{"compound": "InCd₂CuS₄", "space_group": "I4̄, No. 82", "method": "r2SCAN", "density [g/cm³]": 4.75, "energy above competing phases [meV/atom]": 6, "cohesive energy [eV/atom]": 3.25}
{"compound": "MgAl2As2", "space_group": "R-3m", "method": "r2SCAN", "net magnetic moment [μB per atom]": 0.00}
{"compound": "ScLiO₂", "space_group": "R3̄m, No. 166", "method": "r2SCAN", "net magnetic moment [μB per atom]": 0.00}
{"compound": "InCdSbTe (011̄8)", "space_group": "R3m, No. 160", "method": "band alignment (HSE06, as a correction to r²SCAN+rVV10)", "margin for making hydrogen at pH 7 by HSE06 [eV]": -0.10, "margin for making oxygen at pH 7 by HSE06 [eV]": -0.12, "limiting margin for splitting neutral water by HSE06 at the most stable face [eV]": -0.12}
{"compound": "NbON", "space_group": "I4₁md, No. 109", "method": "r2SCAN", "net magnetic moment [μB per atom]": 0.00}
{"compound": "MoNb₄In₃Bi₈O₂₈", "space_group": "P1, No. 1", "method": "HSE06", "calculated band gap [eV]": 1.53}
{"compound": "V₂Mg₂O₇", "space_group": "C2/c, No. 15", "method": "HSE06", "calculated band gap [eV]": 4.76}
{"compound": "ordered W₀.₄Mo₀.₆", "space_group": "I4/mmm, No. 139", "method": "r2SCAN", "density [g/cm³]": 13.83, "energy above competing phases [meV/atom]": 4, "cohesive energy [eV/atom]": 6.57, "states at Fermi level [per eV per atom]": 0.50}
{"compound": "Au₅Ba", "space_group": "P6/mmm, No. 191", "method": "r²SCAN+rVV10", "elongation of the equilibrium shape": 1.16, "flatness of the equilibrium shape": 1, "share of the equilibrium shape on its main form of face [%]": 37, "mean surface energy of the equilibrium shape [J/m²]": 0.986, "formation energy of a 5 nm particle [eV per atom]": -0.296, "sphericity of the equilibrium shape": 0.96}
{"compound": "Ga2SiTe", "space_group": "P-4m2", "method": "HSE06", "calculated least direct gap [eV]": 1.71, "calculated band gap with spin-orbit coupling [eV]": 0.68}
{"compound": "GaBa₃O", "space_group": "Pm3̄m, No. 221", "method": "r2SCAN", "density [g/cm³]": 5.16, "energy above competing phases [meV/atom]": 23, "cohesive energy [eV/atom]": 3.65, "states at Fermi level [per eV per atom]": 0.70}
{"compound": "GaZnCr₄C₂", "space_group": "P6̄m2, No. 187", "method": "r²SCAN+rVV10", "shear modulus [GPa]": 119, "Young's modulus [GPa]": 288}
{"compound": "Sn₃Cs₂I₈", "space_group": "C2/m, No. 12", "method": "HSE06", "net magnetic moment [μB per atom]": 0.00}
{"compound": "RuNiLa₂O₆", "space_group": "P2₁/c, No. 14", "system": "neutral V_{O}, O-rich", "method": "r2SCAN", "formation energy [eV]": 4.31}
{"compound": "WIn₂O₆", "space_group": "P2₁2₁2₁, No. 19", "system": "Beᵢ", "method": "r²SCAN, against HSE06's band edges", "defect's deepest level, from the nearer band edge [eV]": 0.73}
{"compound": "Pb24NiSn7Te32", "space_group": "R3m", "method": "r²SCAN+rVV10", "shear modulus [GPa]": 22, "Young's modulus [GPa]": 56}
{"compound": "TaSr₂O₄", "space_group": "I4/mmm, No. 139", "method": "r2SCAN", "net magnetic moment [μB per atom]": 0.00}
{"compound": "Pb2MgO5", "space_group": "Cmcm", "system": "Bi on Pb's site", "method": "the study of a defect (r²SCAN, against HSE06's band edges)", "defect's formation energy in mid-gap, under the growth that favours it [eV]": -0.71, "defect's formation energy in mid-gap on its cheapest site, under the growth that favours it [eV]": -0.71}
{"compound": "Hf15TaO32", "space_group": "P1", "method": "r²SCAN0", "calculated band gap [eV]": 2.66}
{"compound": "NiRhP", "space_group": "P4/nmm", "system": "(101) surface, no spin", "method": "r2SCAN", "work function [eV]": 4.74}
{"compound": "MgLi₂F₄", "space_group": "P4₁22, No. 91", "method": "r2SCAN", "shear modulus [GPa]": 35, "Young's modulus [GPa]": 88}
{"compound": "Sn₃Na₄S₈", "space_group": "C2/c, No. 15", "method": "r2SCAN", "net magnetic moment [μB per atom]": 0.00}
{"compound": "NaGaTe2", "space_group": "I4/mcm", "method": "r²SCAN+rVV10", "electrons' distance to the next band at their edge [eV]": 3.05, "holes' least distance to the next band, among the states near their edge [eV]": 0.21, "hole mass in the lightest direction [mₑ]": 0.42, "hole mass in the heaviest direction [mₑ]": 1.05, "distance from the holes' edge to the other spin's [eV]": 0.00, "holes' distance to the next band at their edge [eV]": 0.49}
{"compound": "AlZr₂C MAX phase", "system": "dilute solid solution of palladium", "method": "r2SCAN", "heat of solution of Pd on Al's site at saturation [eV]": 1.50, "change of volume by one atom of Pd on Al's site [Å³]": -2.5}